Computed values

Ga7PtFe8Te8O48 [P312] by HSE06 (remark: the magnetic order is undecided) -> net spin moment 0.01 Bohr magnetons per atom
InCsTe [Cmcm] by r²SCAN+rVV10 -> net spin moment 0.00 Bohr magnetons per atom
Al11Ti5 [P4mm] by r2SCAN -> net spin moment 0.00 Bohr magnetons per atom
Ni2CoSe4 [C2/m] by r2SCAN -> net spin moment 0.00 Bohr magnetons per atom